{"compound": "orthorhombic magnesium germanium phosphide", "space_group": "Pca2_1, No. 29", "system": "Li(Mg) center", "method": "the study of a defect (r²SCAN, along one configuration coordinate)", "Huang–Rhys parameter S of the defect center": 5.5, "room-temperature linewidth of the acceptor emission band [eV]": 0.25}
{"compound": "orthorhombic AlPoI", "space_group": "Pnma, No. 62", "system": "Be(Al) center", "method": "the study of a defect (r²SCAN+rVV10, along one configuration coordinate)", "Huang–Rhys parameter S of the defect center": 14.2}
{"compound": "β-silicon triboride", "system": "Al(Si) center", "method": "the study of a defect (r²SCAN, along one configuration coordinate)", "Huang–Rhys parameter S of the defect center": 2.1, "room-temperature linewidth of the acceptor emission band [eV]": 0.32}
{"compound": "triclinic CuZn14Ga3Al6TaV7N32", "space_group": "P1, No. 1", "system": "Li(Zn) center", "method": "the study of a defect (r²SCAN, along one configuration coordinate)", "Huang–Rhys parameter S of the defect center": 2.4, "room-temperature linewidth of the acceptor emission band [eV]": 0.31}
{"compound": "CuAlBr4", "space_group": "Pna21", "system": "Se on Br's site", "method": "the study of a defect (r²SCAN+rVV10, along one configuration coordinate)", "Huang–Rhys parameter S of the defect center": 8.5}
{"compound": "RbZn3GaS5", "space_group": "P2221", "system": "P on S's site", "method": "the study of a defect (r²SCAN, along one configuration coordinate)", "Huang–Rhys parameter S of the defect center": 26.4}
{"compound": "tetragonal CdBeTe2", "space_group": "P4_12_12, No. 92", "system": "Sb(Te) center", "method": "the study of a defect (r²SCAN+rVV10, along one configuration coordinate)", "Huang–Rhys parameter S of the defect center": 12.5, "room-temperature linewidth of the acceptor emission band [eV]": 0.31}
{"compound": "AgSnF5", "space_group": "C2/c", "system": "In on Sn's site", "method": "the study of a defect (r²SCAN, along one configuration coordinate)", "Huang–Rhys parameter S of the defect center": 18.5, "room-temperature linewidth of the acceptor emission band [eV]": 0.58}
{"compound": "tetragonal Cu4TiS4", "space_group": "I-42m, No. 121", "system": "P(S) center", "method": "the study of a defect (r²SCAN, along one configuration coordinate)", "Huang–Rhys parameter S of the defect center": 23.4, "room-temperature linewidth of the acceptor emission band [eV]": 0.32}
{"compound": "beta-HfMo2O8", "space_group": "C2/c", "system": "N on O's site", "method": "the study of a defect (r²SCAN, along one configuration coordinate)", "Huang–Rhys parameter S of the defect center": 11.5, "room-temperature linewidth of the acceptor emission band [eV]": 0.66}
{"compound": "CuBe2AlS4", "space_group": "Pc", "system": "Ni on Cu's site", "method": "the study of a defect (r²SCAN, along one configuration coordinate)", "Huang–Rhys parameter S of the defect center": 5.4, "room-temperature linewidth of the acceptor emission band [eV]": 0.31}
{"compound": "triclinic TeSe3O", "space_group": "P1, No. 1", "system": "N(O) center", "method": "the study of a defect (r²SCAN+rVV10, along one configuration coordinate)", "Huang–Rhys parameter S of the defect center": 33.5, "room-temperature linewidth of the acceptor emission band [eV]": 0.39}
{"compound": "monoclinic KMg3Pd(AsO4)3", "space_group": "C2/c, No. 15", "system": "N(O) center", "method": "the study of a defect (r²SCAN, along one configuration coordinate)", "Huang–Rhys parameter S of the defect center": 13.6}
{"compound": "orthorhombic CsLaMgTe3", "space_group": "Cmcm, No. 63", "system": "Li(Mg) center", "method": "the study of a defect (r²SCAN, along one configuration coordinate)", "Huang–Rhys parameter S of the defect center": 46.3}
{"compound": "cubic Cd3BeTe4", "space_group": "P-43m, No. 215", "system": "Sb(Te) center", "method": "the study of a defect (r²SCAN+rVV10, along one configuration coordinate)", "Huang–Rhys parameter S of the defect center": 11.1, "room-temperature linewidth of the acceptor emission band [eV]": 0.25}
{"compound": "BiSc4IrSb4I30", "space_group": "P1", "system": "Mg on Sc's site", "method": "the study of a defect (r²SCAN+rVV10, along one configuration coordinate)", "Huang–Rhys parameter S of the defect center": 13.8, "room-temperature linewidth of the acceptor emission band [eV]": 0.27}
{"compound": "monoclinic MgBe2S3", "space_group": "Cc, No. 9", "system": "P(S) center", "method": "the study of a defect (r²SCAN, along one configuration coordinate)", "Huang–Rhys parameter S of the defect center": 9.5, "room-temperature linewidth of the acceptor emission band [eV]": 0.45}
{"compound": "cubic cobalt antimony sulfide", "space_group": "P2_13, No. 198", "system": "Fe(Co) center", "method": "the study of a defect (r²SCAN, along one configuration coordinate)", "Huang–Rhys parameter S of the defect center": 4.6, "room-temperature linewidth of the acceptor emission band [eV]": 0.20}
{"compound": "hexagonal beryllium telluride", "space_group": "P6_3mc, No. 186", "system": "Sb(Te) center", "method": "the study of a defect (r²SCAN+rVV10, along one configuration coordinate)", "Huang–Rhys parameter S of the defect center": 4.8, "room-temperature linewidth of the acceptor emission band [eV]": 0.31}
{"compound": "orthorhombic AlTeI", "space_group": "Pnma, No. 62", "system": "Be(Al) center", "method": "the study of a defect (r²SCAN+rVV10, along one configuration coordinate)", "Huang–Rhys parameter S of the defect center": 17.9}
{"compound": "Zn2BeS3", "space_group": "Cc", "system": "P on S's site", "method": "the study of a defect (r²SCAN+rVV10, along one configuration coordinate)", "Huang–Rhys parameter S of the defect center": 9.2, "room-temperature linewidth of the acceptor emission band [eV]": 0.36}